Compound, System, Method, Remark, C_Q (e²qQ/h) of ¹⁷O [MHz], EFG asymmetry parameter η
"InGaZnO4 (amorphous, low density, 5.53 g/cm³)", "O atom (bonded to 3 In; 2.94 Å from the defect) at an O vacancy holding two H (charge 0; as two H on metals; the missing O was bonded to 3 In and 1 Ga; nearest metals Ga at 1.9 Å, In at 2.3 Å, In at 2.4 Å, In at 2.8 Å and In at 3.6 Å)", DFT-r2SCAN, such values missed their lab check; a learned potential made the glass; includes a lasting rearrangement of the glass, 5.54, 0.68